Simulation summary

Task: estimate the r2SCAN with HSE06 band edges result for N(O) in tri-alpha-PbO2-type ZnTa2O6 (site 8d at 0.24 0.21 0.07, in the growth that favours it most).
Answer: defect formation energy with EF halfway between the VBM and CBM 1.79 eV

Q: What does r2SCAN with HSE06 band edges give for La(Ca) in Ca3Al2As4 (calcium aluminum arsenide) [C2/c, no. 15] (site 8f at 0.12 0.37 0.98, in the growth that favours it most) (remark: further charges may be stable)?
A: The defect formation energy with EF halfway between the VBM and CBM is 0.70 eV.

Q: What does r2SCAN+rVV10 with HSE06 band edges give for Al(Ge) in Ag2CdGeTeSe3 [Cm, no. 8] (in the growth that favours it most)?
A: The defect formation energy with EF halfway between the VBM and CBM is 0.49 eV.

Task: estimate the r2SCAN+rVV10 with HSE06 band edges result for O on P's site in black P [Cmce] (in the growth that favours it most).
Answer: defect formation energy with EF halfway between the VBM and CBM 2.07 eV

Task: estimate the r2SCAN with HSE06 band edges result for Mo(Ta) in Ta2Pt3Se8 (tantalum platinum selenide) [Pbam, no. 55] (in the growth that favours it most) (remark: further charges may be stable).
Answer: defect formation energy with EF halfway between the VBM and CBM 0.54 eV

Task: estimate the r2SCAN+rVV10 with HSE06 band edges result for Sb(i) in ordered AlSb0.25As0.75 [P-43m, no. 215] (in the growth that favours it most) (remark: further charges may be stable).
Answer: defect formation energy with EF halfway between the VBM and CBM 3.74 eV

Q: What does r2SCAN+rVV10 with HSE06 band edges give for Te on S's site in Cu2Al2Te3S [C2] (in the growth that favours it most)?
A: The defect formation energy with EF halfway between the VBM and CBM is -0.05 eV.

Q: What does r2SCAN with HSE06 band edges give for P(As) in ordered GaAs0.875P0.125 [F-43m, no. 216] (site 4a at 0 0 0, in the growth that favours it most)?
A: The defect formation energy with EF halfway between the VBM and CBM is 0.04 eV.

Q: What does r2SCAN+rVV10 with HSE06 band edges give for V(S) in Nb2PS10 [P2_12_12, no. 18] (site 4c at 0.17 0.11 0.6, in the growth that favours it most) (remark: From another starting structure this defect rearranged the whole cell, so a lower form exists, its energies are upper limits, and its levels may be wrong)?
A: The defect formation energy with EF halfway between the VBM and CBM is 0.81 eV.

Q: What does r2SCAN with HSE06 band edges give for interstitial Mg in CsMgH3 [R-3m] (in equilibrium with the phases into which the crystal would decompose) (remark: further charges may be stable)?
A: The defect formation energy with EF halfway between the VBM and CBM is 1.06 eV.

Task: estimate the r2SCAN with HSE06 band edges result for K(Ba) in ordered BaZr0.5Ti0.5O3 [Fm-3m, no. 225] (in the growth that favours it most).
Answer: defect formation energy with EF halfway between the VBM and CBM -0.07 eV

Task: estimate the r2SCAN with HSE06 band edges result for N(Te) in Cu2HgSiTe2S2 [C2, no. 5] (in the growth that favours it most).
Answer: defect formation energy with EF halfway between the VBM and CBM 3.22 eV

Task: estimate the r2SCAN with HSE06 band edges result for Ge(Si) in AgGeSiP3 [Cm, no. 8] (in the growth that favours it most).
Answer: defect formation energy with EF halfway between the VBM and CBM 0.15 eV

Task: estimate the r2SCAN with HSE06 band edges result for V(H) in NaBaPdH3 (sodium barium palladium hydride) [P6_3/mmc, no. 194] (in equilibrium with the phases into which the crystal would decompose).
Answer: defect formation energy with EF halfway between the VBM and CBM 0.42 eV

Q: What does r2SCAN with HSE06 band edges give for H(i) in pyrochlore Sc2Si2O7 (in the growth that favours it most)?
A: The defect formation energy with EF halfway between the VBM and CBM is 1.74 eV.

Q: What does r2SCAN with HSE06 band edges give for Zr(Lu) in fergusonite LuTaO4 [C2/c, no. 15] (in the growth that favours it most)?
A: The defect formation energy with EF halfway between the VBM and CBM is -1.17 eV.

Task: estimate the r2SCAN with HSE06 band edges result for Te on Al's site in Ag2Al2TeS3 [C2] (in the growth that favours it most).
Answer: defect formation energy with EF halfway between the VBM and CBM 2.44 eV

Task: estimate the r2SCAN with HSE06 band edges result for Cu on Hg's site in CuHg2GaS4 [I-4] (site 2b at 0 0 0.5, in the growth that favours it most).
Answer: defect formation energy with EF halfway between the VBM and CBM 0.34 eV

Task: estimate the r2SCAN with HSE06 band edges result for Cl(O) in β-K2CO3 (site 8f at 0.17 0.4 0.69, in the growth that favours it most).
Answer: defect formation energy with EF halfway between the VBM and CBM 3.15 eV

Q: What does r2SCAN with HSE06 band edges give for Ga(In) in CuPt-ordered In0.5Ga0.5P (in the growth that favours it most) (remark: Its formation energy is below zero at every Fermi level, so either the crystal takes up this defect in bulk, or a competing phase that would limit it isn't listed)?
A: The defect formation energy with EF halfway between the VBM and CBM is -0.11 eV.

Q: What does r2SCAN with HSE06 band edges give for Zr(Bi) in tetragonal β-Bi2O3 (in the growth that favours it most)?
A: The defect formation energy with EF halfway between the VBM and CBM is 0.38 eV.

Q: What does r2SCAN with HSE06 band edges give for B(C) in CaB2C2 [I4/mcm, no. 140] (in the growth that favours it most) (remark: further charges may be stable)?
A: The defect formation energy with EF halfway between the VBM and CBM is 2.23 eV.

Q: What does r2SCAN with HSE06 band edges give for O(As) in Ti2Ru3As2 (titanium ruthenium arsenide) [R3m, no. 160] (site 3a at 0 0 0.25, in the growth that favours it most) (remark: further charges may be stable)?
A: The defect formation energy with EF halfway between the VBM and CBM is 3.79 eV.

Task: estimate the r2SCAN with HSE06 band edges result for V(Sc) in SrCuScSe2S [Cmcm, no. 63] (in the growth that favours it most).
Answer: defect formation energy with EF halfway between the VBM and CBM 1.11 eV

Q: What does r2SCAN+rVV10 with HSE06 band edges give for Se(S) in W3Se4S2 [P-6m2, no. 187] (in the growth that favours it most) (remark: The perfect crystal gains by a distortion that a defect or a carrier set off in another calculation, so it is probably unstable at 0 K, and these numbers are for the undistorted form; Its formation energy is below zero at every Fermi level, so either the crystal takes up this defect in bulk, or a competing phase that would limit it isn't listed)?
A: The defect formation energy with EF halfway between the VBM and CBM is -0.12 eV.

Task: estimate the r2SCAN with HSE06 band edges result for H(i) in FeSi2 (iron silicide) [Cmce, no. 64] (in the growth that favours it most).
Answer: defect formation energy with EF halfway between the VBM and CBM 1.18 eV

Q: What does r2SCAN+rVV10 with HSE06 band edges give for O(S) in orpiment (As2S3) (site 4e at 0.39 0.62 0.9, in the growth that favours it most) (remark: further charges may be stable)?
A: The defect formation energy with EF halfway between the VBM and CBM is 0.23 eV.

Q: What does r2SCAN+rVV10 with HSE06 band edges give for N(O) in MgMoTeO6 [P2_12_12, no. 18] (site 4c at 0.23 0.17 0.21, in the growth that favours it most) (remark: further charges may be stable)?
A: The defect formation energy with EF halfway between the VBM and CBM is 3.32 eV.

Task: estimate the r2SCAN with HSE06 band edges result for V(H) in KZr(HPO4)(PO4) [P2/c, no. 13] (in the growth that favours it most).
Answer: defect formation energy with EF halfway between the VBM and CBM 0.52 eV

Task: estimate the r2SCAN with HSE06 band edges result for V(Bi) in Sr2Bi2O2S3 [C2/m, no. 12] (in the growth that favours it most) (remark: further charges may be stable).
Answer: defect formation energy with EF halfway between the VBM and CBM 2.23 eV

Q: What does r2SCAN with HSE06 band edges give for interstitial Cu in Y3Cu3Sb4 [I-43d] (in the growth that favours it most)?
A: The defect formation energy with EF halfway between the VBM and CBM is 1.24 eV.

Task: estimate the r2SCAN with HSE06 band edges result for interstitial H in Bi2Al4O9 [Pbam] (in the growth that favours it most).
Answer: defect formation energy with EF halfway between the VBM and CBM 0.74 eV